Calculated properties

chlorinated (-111) facet of m-HfO2 carrying 9.2 Cl per square nanometre, reaction Hf* + Cl* + HBr(g) → HfBr* + HCl(g) at a top Hf atom (originally bonded to 4 O and 3 Cl), 1.31 nm² surface cell | rev-vdW-DF2//r²SCAN+rVV10 (remark: not checked against measurements; includes the strain of a crowded layer; may include a rearrangement of the surface) | reaction energy of the ligand's uptake: -0.36 eV
a-Al2O3 with 7.2 F/nm², reaction Al(acac)* + F* + Sn(acac)2(g) → Al(acac)2* + SnF(acac)(g) at a top Al atom (originally bonded to 2 O and 2 F), 1.11 nm² surface cell | RPBE//r²SCAN+rVV10 (remark: not checked against measurements; crowded by its periodic images; one patch of a glass that a learned potential made; the surface is metastable, as it has a lower form) | reaction energy of the ligand's uptake: 0.77 eV
α-AlF3(01-12) at the pentacoordinated surface site, reaction Al* + TMEDA(g) → Al(TMEDA)* (TMEDA = tetramethylethylenediamine) at a top Al atom (originally bonded to 5 F), 1.92 nm² surface cell | rev-vdW-DF2//r²SCAN+rVV10 (remark: not checked against measurements) | reaction energy of the ligand's uptake: -2.36 eV